First-principles data

NbW3Mo8 (Cmmm) / DFT (r2SCAN) / reflectance (λ = 450 nm) 59 % / reflectance (λ = 550 nm) 58 % / reflectance (λ = 633 nm) 60 % / reflectance (λ = 650 nm) 61 %
Sc3Ru3Sn2Si (P-62m) / DFT (r2SCAN) / reflectance (λ = 450 nm) 50 % / reflectance (λ = 550 nm) 46 % / reflectance (λ = 633 nm) 53 % / reflectance (λ = 650 nm) 55 %
Sc4NiZnGa2 (R-3m) / DFT (r2SCAN) / reflectance (λ = 450 nm) 47 % / reflectance (λ = 550 nm) 48 % / reflectance (λ = 633 nm) 48 % / reflectance (λ = 650 nm) 48 %
Sc2Mn3Ru (P6_3/mmc) / DFT (r2SCAN) / reflectance (λ = 450 nm) 51 % / reflectance (λ = 550 nm) 55 % / reflectance (λ = 633 nm) 59 % / reflectance (λ = 650 nm) 59 %
ZrH2Cl3 (P6_3/mmc) / r2SCAN+rVV10 / reflectance (λ = 450 nm) 6 % / reflectance (λ = 550 nm) 24 % / reflectance (λ = 633 nm) 34 % / reflectance (λ = 650 nm) 34 %
Rh2PdSn2 (P4/mbm) / DFT (r2SCAN) / reflectance (λ = 450 nm) 39 % / reflectance (λ = 550 nm) 45 % / reflectance (λ = 633 nm) 45 % / reflectance (λ = 650 nm) 46 %
HfZr3C2Sb2 (P3m1) / DFT (r2SCAN) / reflectance (λ = 450 nm) 45 % / reflectance (λ = 550 nm) 50 % / reflectance (λ = 633 nm) 58 % / reflectance (λ = 650 nm) 58 %
SrCaZnIn (F-43m) / DFT (r2SCAN) / reflectance (λ = 450 nm) 64 % / reflectance (λ = 550 nm) 58 % / reflectance (λ = 633 nm) 54 % / reflectance (λ = 650 nm) 55 %